First-principles data

Crystal; Space group; Method; Remark; E_f [eV per atom]
TiNb2Al9; P-3m1; HSE; doubtful: it includes the strain energy of another functional's geometry; -0.35
Hg3STeSe; Cc; HSE; -; -0.26
Cd4STe3; Cm; optB88-vdW; -; -0.43
In2AlP2Sb; Cm; r²SCAN; -; -0.37
CdGa4As4Te; R3m; r²SCAN; -; -0.41
CdZn3S3Te; Cm; optB86b-vdW; doubtful: it includes the strain energy of another functional's geometry; -0.65
SrIr3B2; P6/mmm; optB88-vdW; -; -0.51
CdSn3Se4; Pm-3m; MS-PBEl; -; -0.36
CdAu5Ag2; Immm; r²SCAN; -; -0.11
MgCoSb; F-43m; r²SCAN; -; -0.11
AgCu2Ga; P-6m2; PET-OMAD-S (machine-learned potential); -; 0.01
TiPt5; Cmmm; r²SCAN+SOC; -; -0.64
LaYAg2; Fm-3m; HSE; doubtful: it includes the strain energy of another functional's geometry; -0.30
Sb2Se; P4/nmm; SCAN+rVV10; -; 0.14
NaCd2InSeS3; Cm; PET-MAD-S 1.6 (machine-learned potential); -; -0.93
KNaAg2Se2; P-3m1; MS-PBEl; -; -0.64